{"compound": "Bi₂SSeTe", "space_group": "R3m", "method": "DFT-LDA", "remark": "doubtful: the gap is so narrow that the bands may be inverted", "electron effective mass [electron masses]": 0.21}
{"compound": "Mo₄S₆SeTe", "space_group": "Pm", "system": "under +1.5% shear between [010] and [001]", "method": "PBE+D3(BJ)", "electron effective mass [electron masses]": 0.73}